First-principles data

Task: estimate the PBEsol result for Cu2GeSTeSe [P1].
Answer: mean density of states in a window of roughly ±0.4 eV centred on E_F 0.285 states/eV per atom and mixing energy relative to Cu2GeSSe2 and Cu2GeSTe2 in the Imm2 structure 7.738 meV atom⁻¹

Task: estimate the r2SCAN0 result for zinc metasilicate ilmenite.
Answer: calculated max. energy gap near E_F 7.204 eV and calculated HOMO-LUMO energy gap ΔE_HL 7.204 eV

Q: What does HSE12s give for a (10-10)-oriented surface of Mg6Ir2Ag [P-3m1] (7.9 Å thick film) (remark: doubtful)?
A: The mean density of states in a window of roughly ±0.2 eV centred on E_F is 0.326 states/eV per atom.

Q: What does PBEsol+DMFT give for FeSbSe [P21/c]?
A: The highest long-lived on-site d-electron moment in the paramagnetic (PM) phase is 0.081 μB and the instantaneous d-shell moment (maximum over sites) is 1.656 μB.

Task: estimate the WC result for a (11-20)-oriented surface of BaSrSeTe [R3m] (9.3 Å thick film).
Answer: valence band maximum below the vacuum level 4.11 eV

Q: What does mBEEF give for YNi2Cu4 [I4/mmm] (remark: doubtful: it includes the strain energy of another functional's geometry)?
A: The ΔH_f is -0.17 eV/atom.

Task: estimate the r2SCAN+SOC result for Zr3NbBi [C2/m] (remark: doubtful: it includes the strain energy of another functional's geometry).
Answer: ΔH_f -0.16 eV/atom

Task: estimate the PET-OMAD-S (machine-learned potential) result for P substituting for Se (next to 3 Cd and 1 Hg) in Cd2Hg2SSe3 [R3m] (1 in 12).
Answer: energy of substitution 1.53 eV

Q: What does r²SCAN give for neutral v_Co in YCoIn5 [P4/mmm] (cell size N_atoms = 28)?
A: The mean density of states in a window of roughly ±0.4 eV centred on E_F is 0.416 states/eV per atom.

Task: estimate the PBEsol result for a (100)-oriented surface of U2TlSe6 [Immm] (3.9 Å thick film).
Answer: mean nearest-neighbour (NN) spacing 2.873 Å, z_max − z_min of the slab's atomic positions 3.901 Å and minimum interatomic distance 2.739 Å

Task: estimate the HSE06 result for a neutral Rh vacancy (site 1 of 4) in Nb2Rh9Zn [P4/mmm] (48-atom cell).
Answer: mean density of states in a window of roughly ±0.4 eV centred on E_F 0.551 states/eV per atom

Q: What does PBEsol give for a (110)-oriented surface of Sc2IrCo [Fm-3m] (6.7 Å thick film) (remark: doubtful: the cells may be in different spin or electronic states, so their differences needn't come from the stated change)?
A: The mean density of states in a window of roughly ±0.2 eV centred on E_F is 0.841 states/eV per atom.